First-principles data

crystal & symmetry & system & theory & remark & result \\
\hline
V_S–F complex near the a-SiO2/1L-MoS2 interface & - & at a depth of 1.5 Å in single-layer MoS2 from interface 1 & HISS & one site in one model; shallow levels aren't counted & stable charge q (EF at the ML MoS2 VBM) 1 e; energetically favored charge state for a Fermi energy at the bottom of the conduction band of single-layer MoS2 -1 e \\
pseudomorphic Si0.5Ge0.5 on Si(001) & - & Si atom (bonded to 2 Si at 2.38 Å and 1 Ge at 2.56 Å; 2.0 Å from the defect's centre; 0.7 Å into the Si from the interface) at a Si vacancy (charge -1; spin moment 1 μB; 0.7 Å into the Si0.5Ge0.5 from the interface) in a stack & PBEsol ΔSCF on HSE06 geometries & atoms' shifts narrowly missed their lab check; one small model of the interface; the mean of any spin-split line; includes a move of the unpaired electrons, which photoemission may not show; the frozen core made Si's shifts 12% too large in test molecules; includes this model's interface dipole & ΔBE(Si 2p) vs. the interior average of defect-free Si0.5Ge0.5 -0.11 eV \\
atomic S on the Si-terminated NbSi2(10-12) surface & - & 1.0 S atoms/nm², most stable site & rev-vdW-DF2 & - & z(S) − z(top atoms of clean surface) 0.53 Å; shortest d(S–Si) 2.20 Å; shortest d(S–Nb) 2.51 Å; q_Bader(S) -1.04 e \\
cristobalite-like GeSe2 & I-42d & titanium interstitial defect & r²SCAN+rVV10 & - & Bader charge of the Ti atom in charge state +3 1.63 e; Bader charge of the Ti atom in charge state +2 1.44 e; Bader charge of the Ti atom in charge state 0 1.38 e; Bader charge of the Ti atom in charge state -1 1.50 e; Bader charge of the Ti atom in charge state -2 1.55 e; Bader charge of the Ti atom in charge state -3 1.51 e \\
Si(111), with one OH on each top Si atom, after replacing 0.9 OH per nm² by F & - & reaction OH(surface) + 1/2 F2(g) → F(surface) + 1/2 O2(g) + 1/2 H2(g), 1.15 nm² cell & r²SCAN+rVV10 & this method missed its lab check on metals & mean ΔE_rxn from zero up to this coverage -0.65 eV \\
CH3CH(CH3)OH adsorbed on Mo(110) precovered with 2.3 acac per nm² & - & 1.75 nm² cell, acac: acetylacetonate & rev-vdW-DF2 & the layer has a lower arrangement that the search missed & minimum bond length from adsorbed-species oxygen to surface molybdenum 2.38 Å; adsorbate C–C bond length 1.51 Å; d(C–O) in the adsorbate 1.49 Å \\
S-doped InSb (F-43m, 4.5×10²⁰ cm⁻³, 3.12% of Sb sites substituted) & - & periodic doping, neutral charge state, lattice vectors held at pristine r2SCAN+rVV10 values, SOC off & TASK on r²SCAN geometries & the same calculation in HSE06 missed its lab check; the Fermi level is uncertain; the sampled k-points may miss some valleys & Fermi level with the valence band maximum set to zero 1.341 eV; absorption-edge blueshift 1.033 eV \\
gaseous SeCl(OMe) & - & name: chloro(methoxo)selenium & G0W0@ωB97X-D3(BJ)//ωB97X-D3(BJ) & - & binding energy of occupied level 7 counted down from the HOMO, degenerate levels counted once 15.9 eV; binding energy of occupied level 8 counted down from the HOMO, degenerate levels counted once 16.3 eV; binding energy of occupied level 9 counted down from the HOMO, degenerate levels counted once 16.5 eV \\
non-crystalline Ga-Zn oxide of metal composition Ga:Zn = 5:1 & - & O atom (bonded to 3 Ga; 3.12 Å from the defect) at an O vacancy (charge 0; the missing O was bonded to 3 Ga and 1 Zn; nearest metals Ga at 1.4 Å, Ga at 1.8 Å, Zn at 2.6 Å, Ga at 2.8 Å and Ga at 3.5 Å) & r²SCAN & not checked against measurements; a learned potential made the glass; includes a lasting rearrangement of the glass; with the core hole its sign may differ & ΔEB(O 1s, initial state) with respect to the pristine-film O average -0.69 eV; O 1s binding energy shift in the initial-state approximation, relative to the same atom without the defect -0.35 eV \\
rutile GeO2 & P42/mnm & Ag on Ge's site, net spin 2 μB at charge -1 and 1 μB at charge -2 & r²SCAN & such energies were too low in their lab check & vertical absorption energy for exciting an electron from the defect at charge -2 to the conduction band 0.89 eV; classical (Franck-Condon) emission energy for radiative hole capture at charge -2 1.62 eV \\
pristine AlN(10-10) & - & surface Al atom (bonded to H and 3 N; 0.1 Å above the adsorbate-free surface's top heavy atom) beside reacted SiH3(NMe2) (split into C2H8NSi (on Al and N) and H (on Al)), surface coverage 1.08 nm⁻² & HSE06 ΔSCF on r²SCAN+rVV10 geometries & its lab check passed, but had no case like this; its calibration, in a metal, may not carry over; other products may be lower & Al 2p3/2 core-level binding energy (CLBE, from the surface's pre-adsorption vacuum level, aligned to one measured peak) 77.93 eV \\
GaAs (110) surface, OH:Ga = 1:1 and H:As = 1:1 in the top layer, OH on Ga and H on As & - & reaction O-H* + Ti(NMe2)4 → O-Ti(NMe2)3* + HNMe2 (first ligand exchange), cell cross-section 1.35 nm² parallel to the surface & HSE06-D3(BJ)//r²SCAN+rVV10 & not checked against measurements & ΔE_ads before reaction (negative if bound) -1.06 eV; reaction energy after desorption of the gaseous product, relative to the separated reactants -1.41 eV; reaction energy from separated reactants to separated products, best site found -1.79 eV; reaction energy to the adsorbed product state, referenced to the separated reactants, before desorption -1.50 eV; product desorption energy 0.09 eV \\
amorphous indium gallium zinc oxide with an atomic ratio of In:Ga:Zn = 1:1:4 & - & O atom (bonded to 1 Ga and 2 Zn at 1.84 to 2.01 Å), defect-free quenched configuration #5 & LAK on r²SCAN geometries & such values missed their lab check; a learned potential made the glass & ¹⁷O quadrupolar coupling constant C_Q 5.01 MHz \\
alpha-Al2O3 & R-3c & gallium–lanthanum defect pair (Ga_Al–La_Al), charge +1, spin 1/2, about C1 symmetry, nucleus: O with 3 Al at 1.87 to 2.00 Å and 1 O at 2.13 Å, with the most spin & r²SCAN on HSE06 geometries & in a test radical the isotropic part was over 25% off the all-electron value & ¹⁷O Fermi contact term -76.7 MHz; anisotropic ¹⁷O hyperfine coupling constant b (A∥ = a + 2b) -82.5 MHz \\
fluorinated (-111)-oriented surface of monoclinic-phase HfO2 with fluorine at 18.3 atoms per square nanometre & - & one impact of a neutral 35 eV Ar atom, along the surface normal, aimed 0.1 Å off the outermost atom (F), line of flight 0.08 Å from F located 1.8 Å above the top and 0.69 Å from Hf at the top, substrate at 0 K, at maximum projectile force & r²SCAN molecular dynamics & the total energy wasn't well conserved; one trajectory, not a mean & kinetic energy E_kin of the bombarding particle 10.12 eV \\
ZrB2 & P6/mmm & Y migration by the vacancy mechanism, on Zr's site, paired with a vacancy of Zr & r²SCAN & - & net Bader charge of the Y atom in the transition state 1.59 e; magnetic moment of Y at the transition state 0 μ_B; relaxation volume at the saddle point 7.1 Å3; closest Y-B contact in the saddle-point configuration 2.56 Å; closest Y-Zr contact in the saddle-point configuration 3.13 Å \\